Computed values

r²SCAN gives NbRuFe4 (F-43m) a net magnetization of 1.86 μB per atom. HISS predicts that SbGa2Al3As6 (P3m1) has a calculated bandgap of 0.24 eV. GGA-PBEsol gives RhCuS2 (R-3m) a V/N of 17.7 Å3/atom. GGA-PBEsol gives Zn2SiGePAs3 (P1) a longitudinal acoustic velocity (polycrystalline average) of 5.309 km/s, a polycrystalline transverse sound velocity of 3.055 km/s and a Debye temperature derived from elastic moduli of 365.4 K. PBEsol+DMFT gives Nb2RuAl3 (P63/mmc) a maximum PM-phase persistent d-shell moment of 0.147 μB, a maximum short-time (τ = 0) d-shell moment of 1.752 μB and a quasiparticle mass enhancement of 1.131. r²SCAN gives RuCo3Sr8 (Pm-3m) (on the lattice of Sr8RuIr3) a calculated bandgap of 0.00 eV. GW (G₀W₀@r2SCAN) gives GaKSSe (C2/m) a calculated Eg^dir of 2.766 eV. GGA-PBEsol gives Ga2AlP2N (I-4m2) a calculated Eg^dir of 0.626 eV. SCAN+rVV10 gives CaO4 (P2/m) a V/N of 12.4 Å3/atom. vdW-DF-C09 gives Sn3SiO8 (C2) an electron effective mass m* of 0.75 m_0. GFN1-xTB (tight binding) gives Ga3BP4 (Amm2) a Hill-averaged shear modulus GH of 39.78 GPa, a modulus of elasticity (Hill average) of 102.9 GPa, a Poisson's ratio from the Hill-averaged bulk and shear moduli of 0.293, a Vickers hardness (empirical model) of 6.007 GPa, a longitudinal acoustic velocity (polycrystalline average) of 6.159 km/s and a polycrystalline transverse sound velocity of 3.330 km/s. PET-OMAD-S (machine-learned potential) gives TiMo (Fd-3m) a V/N of 15.4 Å3/atom.